DFT results

Ta3O7F (Cmmm), (010) surface, ending in O over Ta, from the bulk band edges
functional: r²SCAN
conduction band minimum below the vacuum level: 3.8 eV

Rb4Th2(P2Se6)3 (P-1, No. 2), nitrogen incorporated on the selenium sublattice (N(Se)), site multiplicity 2, Wyckoff letter i, coordinates 0.11, 0.27, 0.83
functional: r²SCAN+rVV10 with HSE06 band edges
no-phonon line energy for electron trapping by the defect in charge state 0: 1.66 eV
Franck–Condon shift for electron capture at charge 0: 0.59 eV
mean phonon energy ħω for electron capture at q = 0: 26 meV
classical electron capture barrier for charge state 0: 0.48 eV
luminescence band maximum for radiative capture of an electron by the defect with charge 0: 1.07 eV
emission FWHM at 300 K for electron capture in charge state 0: 0.43 eV